DFT results

* larnite (Ca2SiO4), neutral vacant Ca site (Va(Ca)), Ca-rich conditions: DFT (r2SCAN) ΔEf 9.26 eV
* H/Si2/H (strain ε = −1%, electron density ns = 1.5×10¹³ cm⁻²): Quantum ESPRESSO (PBE, charged gate) Stark shift of the band gap -6 meV, capacitance equivalent thickness 1.65 nm
* BaIrGa (P4/nmm, #129): r2SCAN+rVV10 cell volume per atom 26.1 A^3/atom
* 3R-LaCuO2: DFT (r2SCAN) computed band-gap energy 2.74 eV
* Sr3Sc2O6 (R-3c, #167): DFT (r2SCAN) cell volume per atom 14.2 A^3/atom
* ScCl (R-3m, #166): r2SCAN+rVV10 (remark: the magnetic order is undecided) net spin moment 0.42 μB/atom
* Ba3Ni2F14 (C2/m): r2SCAN, on the structure from r2SCAN+U, of the electrons alone refractive index n (r2SCAN) 1.690, Δn (r2SCAN) 0.076
* InAlSe2 (I4/mcm): hybrid DFT (HSE06) computed lowest direct bandgap 0.42 eV
* BaNiSi (Pnma, #62), compare: structure: LDA against the same structure LDA energy above the lower-energy polymorph in the trial report 8 meV atom⁻¹
* ZnSi7AsP (R3m): DFT (r2SCAN) crystal density 3.00 g/cc, energy above the lowest-energy combination of other phases 58 meV atom⁻¹, cohesion energy 4.12 eV per atom, electronic DOS g(EF) 0.14 per eV per atom
* LiPaO3 (I41/amd): r2SCAN+rVV10 bulk modulus of elasticity 159 GPa, shear elastic modulus 70 GPa, Young's modulus E 183 GPa
* Ca2SnO4 (Pbam): DFT (r2SCAN) computed lowest direct bandgap 3.52 eV [experiment: band gap 5.05 eV]
* Ni3Zn on Co/Ni(111) at 210 °C and +2% strain: RPBE energy change of the most favourable swap with the second atomic layer 0.18 eV, adsorption energy of CO -1.45 eV
* CuGaCl4 (P-42c): the study of doping limits (r2SCAN, against HSE06's band edges) E_pin(p-type) − E_VBM -0.11 eV, n-type pinning energy below the CBM 2.15 eV
* Nb2Mo2O11 (C2/m, #12), (001) surface: band alignment in G0W0 (on r2SCAN's bands) ionisation potential of the most stable crystal face from one-shot GW 9.58 eV, E_vac − E_CBM (G_0W_0) 5.88 eV
* beta-LiPb: PET-OMat, on slabs that it relaxed and DFT didn't average surface energy of the equilibrium crystal shape from slabs relaxed only with a machine-learning potential 0.41 J/m^2, fraction of the equilibrium crystal shape covered by its dominant {hkl} family, from slabs relaxed only with a machine-learning potential 78 %, flatness of the equilibrium crystal shape from slabs relaxed only with a machine-learned interatomic potential 1, Wulff shape elongation (slabs relaxed with an MLIP only) 1, Wulff particle sphericity Ψ (slabs relaxed by MLFF only) 0.94
* CsNi5SnSe2 (P4/mmm), (001) surface, another cut, no spin: DFT-PBE surface energy per unit area 0.52 J/m^2
* NpAsS (P2_1/m, #11): DFT (r2SCAN) crystal density 8.69 g/cc, energy above the lowest-energy combination of other phases -105 meV atom⁻¹, cohesion energy 5.04 eV per atom, electronic DOS g(EF) 0.10 per eV per atom
* MoS2:As ([As] = 10^18.35 cm⁻³, growth temperature 1000 °C, anion share 1): VASP (PBEsol with hybrid band edges) (remark: in holes, at the solubility limit) log10 of the maximum achievable doping in cm⁻³ 14.87
* Hf2TiRe (Fm-3m), (110) surface: r2SCAN+rVV10 surface energy per unit area 2.36 J/m^2
* Rh3Te4 (C2/m, #12), (101) surface: PET-MAD, on a structure that it relaxed and DFT didn't E_ads(H) (MLIP relaxation and energy) 0.11 eV, energy of adsorption of CO from a machine-learning force field (MLFF) at the MLFF-relaxed geometry -1.33 eV, ΔE_H* − ΔE_CO* (ML potential, structure optimized with the same potential) 1.44 eV
* Tl2Ge2SiO5 (C2, #5): hybrid DFT (HSE06) computed lowest direct bandgap 2.31 eV, crystal density 5.61 g/cc, energy above the lowest-energy combination of other phases 125 meV atom⁻¹
* IrGa2 (Fm-3m), (111) surface: DFT (r2SCAN) workfunction 4.45 eV
* ScRe2SiC (Cmcm, #63): DFT (r2SCAN) net spin moment 0.00 μB/atom
* Ba3La3Rh11 (P3m1, #156): DFT-PBE crystal density 9.04 g/cc, cohesion energy 5.16 eV per atom, electronic DOS g(EF) 0.83 per eV per atom
* KTmS2 (R-3m, #166): r2SCAN, with faces that a learned potential relaxed and DFT didn't 5 nm particle formation energy from slabs optimized with a machine learning potential rather than DFT -2.070 eV per atom
* NaBaAl4O6N (F-43m, #216): DFT (r2SCAN) crystal density 3.93 g/cc, cohesion energy 5.90 eV per atom
* BaZnO2 (P3_121, #152), (01-12) surface: r2SCAN+rVV10 ionization potential 4.52 eV
* CuScO2 with Mg impurities at 10^19.85 cm⁻³, obtained under growth conditions of T = 835 °C, anion share 0 and Cu share 0: VASP (PBEsol with hybrid band edges) log10 of the free hole concentration p in cm⁻³ 18.78, solute supersaturation Δμ 0.0896 eV
* Tl2PtI6 (P2_1/c, #14): r2SCAN+rVV10 formation energy from the elements -0.45 eV per atom
* CsPt (P6_3/mmc, #194): DFT-PBE cell volume per atom 38.0 A^3/atom
* BaAgSb (P63/mmc), (0001) surface: r2SCAN+rVV10 surface energy per unit area 0.89 J/m^2